{"formula": "Fe2ThGe2", "sg": "I4/mmm", "case": "(101) surface, 7.5 Å thick", "xc": "r2SCAN meta-GGA", "remark": "doubtful: the cells may differ in a second way, such as a distortion that only some of them made, so their differences needn't come from the stated change", "work function Φ [eV]": 4.6}
{"formula": "Au8Pd2Y", "sg": "C2/m", "case": "(100) surface, 14.4 Å thick", "xc": "MGGAC", "work function Φ [eV]": 4.7}